Simulation summary

MnCdTe2(11-20) surface in R3m, #160
functional: r2SCAN+rVV10
ionisation energy: 5.7 eV

CaSr2P4(1 0 1) surface in Fdd2, #43
functional: r²SCAN
surface energy: 0.7 J/m²

Ba3Sr4O7 in R-3m
functional: diffusion Monte Carlo on cohesion (with LDA's fixed nodes, against r2SCAN)
change in cohesive energy on going from DFT to diffusion QMC: -0.04 eV per atom

AlNiV in Cmcm, #63
functional: r²SCAN
G: 76 GPa
Young's modulus of elasticity: 197 GPa